Computed values

CuIn2NaS4 [I-4] by DFT (r2SCAN) → calculated least direct gap 0.85 eV
KPS2 [Pnma] by HSE06+D3 → calculated least direct gap 0.51 eV, density 2.34 g/cm³, energy above competing phases 34 meV/atom
BiTeIO6 [P21] by r²SCAN+rVV10 → calculated least direct gap 2.82 eV, calculated band gap with spin-orbit coupling 2.27 eV
CuKP2Se5 [P21/c] by hybrid DFT (HSE06) → calculated least direct gap 2.33 eV